Q: What does GFN1-xTB (tight binding) give for ordered Sn0.125Si0.375Ge0.5 [I212121]?
A: The total energy with respect to the P-4m2-ordered phase is -13.38 meV/atom.

Q: What does DFT (r2SCAN) give for ordered AlP0.5As0.5 [R3m] (remark: doubtful: it includes the strain energy of another functional's geometry)?
A: The total energy with respect to the P-4m2-ordered phase is 1.590 meV/atom.

Task: estimate the SevenNet-0 (machine-learned potential) result for ordered AlP0.5Sb0.5 [R3m].
Answer: total energy with respect to the P-4m2-ordered phase 10.54 meV/atom

Task: estimate the DFT (PBEsol) result for ordered Hf0.25Zr0.75O2 [I-42m].
Answer: total energy with respect to the P-4m2-ordered phase -0.140 meV/atom